{"formula": "C19H15BINO2", "sg": "P-1", "xc": "r2SCAN+rVV10", "quadrupole coupling size (N) [MHz]": 3.55, "highest NQR line (N) [MHz]": 2.70, "field gradient Vzz (I) [×10²¹ V/m²]": 105, "field gradient's asymmetry (I)": 0.06, "quadrupole coupling size (I) [MHz]": 1751, "highest NQR line (I) [MHz]": 525}
{"formula": "lithium zirconium nitride", "sg": "P-3m1", "xc": "DFT-r2SCAN", "quadrupole coupling size (Zr) [MHz]": 10.3, "highest NQR line (Zr) [MHz]": 3.09, "field gradient Vzz (N) [×10²¹ V/m²]": 0.41, "field gradient's asymmetry (N)": 0.00, "quadrupole coupling size (N) [MHz]": 0.202, "highest NQR line (N) [MHz]": 0.152}
{"formula": "B12Co2Na2O21", "sg": "C2/c", "xc": "r2SCAN+U", "quadrupole coupling size (Co) [MHz]": 124, "highest NQR line (Co) [MHz]": 26.5}
{"formula": "Ba2Fe3LaO8", "sg": "P4/mmm", "xc": "r2SCAN+U", "quadrupole coupling size (La) [MHz]": 40.3, "highest NQR line (La) [MHz]": 8.63}
{"formula": "C12H18N2O2", "sg": "C2/c", "xc": "r2SCAN+rVV10", "quadrupole coupling size (N) [MHz]": 4.58, "highest NQR line (N) [MHz]": 3.47}
{"formula": "InSiZr4", "sg": "P4/mcc", "xc": "DFT-r2SCAN", "quadrupole coupling size (In) [MHz]": 152, "highest NQR line (In) [MHz]": 25.3, "field gradient Vzz (Si) [×10²¹ V/m²]": 5.07, "field gradient's asymmetry (Si)": 0.00}
{"formula": "Ba2BiGa3Pt4", "sg": "P-4m2", "xc": "DFT-r2SCAN", "quadrupole coupling size (Bi) [MHz]": 282, "highest NQR line (Bi) [MHz]": 47.0}
{"formula": "Ba3S6Zr2", "sg": "R-3c", "xc": "r2SCAN+rVV10", "quadrupole coupling size (S) [MHz]": 3.34, "highest NQR line (S) [MHz]": 1.75}
{"formula": "Ca2O6SrW", "sg": "R-3", "xc": "DFT-r2SCAN", "quadrupole coupling size (Ca) [MHz]": 3.56, "highest NQR line (Ca) [MHz]": 0.762, "field gradient Vzz (W) [×10²¹ V/m²]": -7.37, "field gradient's asymmetry (W)": 0.00, "field gradient Vzz (O) [×10²¹ V/m²]": -1.27, "field gradient's asymmetry (O)": 0.46}
{"formula": "ClHNa2O", "sg": "P21/m", "xc": "DFT-r2SCAN", "quadrupole coupling size (H) [MHz]": 0.313, "highest NQR line (H) [MHz]": 0.235, "field gradient Vzz (Cl) [×10²¹ V/m²]": -1.57, "field gradient's asymmetry (Cl)": 0.18, "quadrupole coupling size (Cl) [MHz]": 3.10, "highest NQR line (Cl) [MHz]": 1.56}
{"formula": "PdZn2In", "sg": "P63/mmc", "xc": "DFT-r2SCAN", "quadrupole coupling size (Zn) [MHz]": 11.3, "highest NQR line (Zn) [MHz]": 3.38, "field gradient Vzz (In) [×10²¹ V/m²]": 25.7, "field gradient's asymmetry (In)": 0.00, "quadrupole coupling size (In) [MHz]": 479, "highest NQR line (In) [MHz]": 79.8}
{"formula": "CoMn2N4Ru", "sg": "P1", "xc": "DFT-r2SCAN", "quadrupole coupling size (Ru) [MHz]": 54.7, "highest NQR line (Ru) [MHz]": 14.8}
{"formula": "Cr3CsSe3", "sg": "P63/m", "xc": "DFT-r2SCAN", "quadrupole coupling size (Cr) [MHz]": 9.83, "highest NQR line (Cr) [MHz]": 5.50, "field gradient Vzz (Se) [×10²¹ V/m²]": -6.20, "field gradient's asymmetry (Se)": 0.36}
{"formula": "NaBiZnTe3", "sg": "P21/m", "xc": "r2SCAN+rVV10", "quadrupole coupling size (Bi) [MHz]": 68.8, "highest NQR line (Bi) [MHz]": 10.8, "field gradient Vzz (Zn) [×10²¹ V/m²]": -1.69, "field gradient's asymmetry (Zn)": 0.35, "quadrupole coupling size (Zn) [MHz]": 4.98, "highest NQR line (Zn) [MHz]": 1.46}
{"formula": "BaMg2MnSe4", "sg": "Cmcm", "xc": "r2SCAN+rVV10", "quadrupole coupling size (Mg) [MHz]": 2.08, "highest NQR line (Mg) [MHz]": 0.615, "field gradient Vzz (Mn) [×10²¹ V/m²]": 0.176, "field gradient's asymmetry (Mn)": 0.60, "quadrupole coupling size (Mn) [MHz]": 1.41, "highest NQR line (Mn) [MHz]": 0.397}
{"formula": "Be3ILi4O12P3", "sg": "P-43n", "xc": "DFT-r2SCAN", "quadrupole coupling size (Be) [MHz]": 0.087, "highest NQR line (Be) [MHz]": 0.043, "field gradient Vzz (P) [×10²¹ V/m²]": -0.049, "field gradient's asymmetry (P)": 0.00, "field gradient Vzz (O) [×10²¹ V/m²]": 9.43, "field gradient's asymmetry (O)": 0.33}
{"formula": "CrAl", "sg": "P4/nmm", "xc": "DFT-r2SCAN", "quadrupole coupling size (Al) [MHz]": 1.98, "highest NQR line (Al) [MHz]": 0.594}
{"formula": "Al3CuGe2Sc2Y", "sg": "Amm2", "xc": "DFT-r2SCAN", "quadrupole coupling size (Ge) [MHz]": 37.5, "highest NQR line (Ge) [MHz]": 6.20}
{"formula": "BaCu2Se4Zr", "sg": "I222", "xc": "r2SCAN+rVV10", "quadrupole coupling size (Cu) [MHz]": 37.7, "highest NQR line (Cu) [MHz]": 18.9, "field gradient Vzz (Zr) [×10²¹ V/m²]": -2.42, "field gradient's asymmetry (Zr)": 0.76, "quadrupole coupling size (Zr) [MHz]": 10.3, "highest NQR line (Zr) [MHz]": 2.84}
{"formula": "LaMg3Pd2", "sg": "P6/mmm", "xc": "DFT-r2SCAN", "quadrupole coupling size (Mg) [MHz]": 8.28, "highest NQR line (Mg) [MHz]": 2.44, "field gradient Vzz (Pd) [×10²¹ V/m²]": 3.35, "field gradient's asymmetry (Pd)": 0.00, "quadrupole coupling size (Pd) [MHz]": 53.5, "highest NQR line (Pd) [MHz]": 16.1}
{"formula": "Zn2CrF6", "sg": "P21/c", "xc": "r2SCAN+U", "quadrupole coupling size (Cr) [MHz]": 25.3, "highest NQR line (Cr) [MHz]": 13.1}
{"formula": "B12ClH12K3", "sg": "R-3m", "xc": "DFT-r2SCAN", "quadrupole coupling size (Cl) [MHz]": 1.39, "highest NQR line (Cl) [MHz]": 0.694}
{"formula": "CaCl8Cs6", "sg": "R-3", "xc": "r2SCAN+rVV10", "quadrupole coupling size (Ca) [MHz]": 0.286, "highest NQR line (Ca) [MHz]": 0.061}
{"formula": "MgScTiS4", "sg": "Imma", "xc": "DFT-r2SCAN", "quadrupole coupling size (Sc) [MHz]": 2.53, "highest NQR line (Sc) [MHz]": 0.536, "field gradient Vzz (Ti) [×10²¹ V/m²]": -6.07, "field gradient's asymmetry (Ti)": 0.00, "quadrupole coupling size (Ti) [MHz]": 36.3, "highest NQR line (Ti) [MHz]": 7.77}